DFT results

Task: estimate the transition-state theory on r²SCAN+rVV10 result for the reaction HfCl4 → HfCl3* + Cl* at a full inhibitor layer of FC6H4NH2 (bound by FC6H4NH2 + OH* → C6H5NF* + H2O; 3.3 per nm²), less one molecule per cell, on amorphous HfO2 with 6.7 OH per 100 Å² of surface (1.19 nm² slab cell, gas phase at 10 Pa) (remark: not checked against measurements; one patch of a glass that a learned potential made; the product can fall back, so it assumes a further step that takes 1 s; with estimated vibrations).
Answer: log10 of the net rate per site in s⁻¹ at 150 °C, ignoring competing reactions -10.8, log10 of the net rate per site in s⁻¹ at 250 °C, ignoring competing reactions -8.6 and log10 of the net rate per site in s⁻¹ at 350 °C, ignoring competing reactions -7.1

Task: estimate the transition-state theory on optB88-vdW//r²SCAN+rVV10 result for the reaction [C4H9S]* + GaMe3 → Me* + [C4H9S]GaMe2 (GaMe3 = trimethylgallium) at a full inhibitor layer of butanethiol (bound by BuSH → C4H9S* + ½ H2; 5.6 per nm²) on clean TiN(100) (1.78 nm² slab cell, gas phase at 10 Pa) (remark: not checked against measurements; from a constrained structure, not a true saddle; in the adsorbed product the ligand only bridges to the surface; its electronic state is in doubt; the products lie above the transition state; the reference layer relaxed to a lower form; the separated products may be too high; the top may be a constrained point on the way into the layer; with estimated vibrations).
Answer: log10 of the net rate per site in s⁻¹ at 150 °C, ignoring competing reactions -23.3, log10 of the net rate per site in s⁻¹ at 250 °C, ignoring competing reactions -17.7 and log10 of the net rate per site in s⁻¹ at 350 °C, ignoring competing reactions -14.4